Computed values

We ran DD-PBE0 on HSE06 geometries on Ru on Al's site in wurtzite AlN (P63mc) (charge -1, spin 1, about C3v symmetry, nucleus: Al with 4 N at 1.82 to 1.90 Å, 3.15 Å from the atom with the most spin, mean of 6 alike) (remark: the ground state is unsure; the isotropic part lacks core polarization) and found that its ²⁷Al isotropic hyperfine coupling constant is 5.87 MHz and its axial part b of the aluminum-27 hyperfine interaction (A∥ = A_iso + 2b) is -0.60 MHz.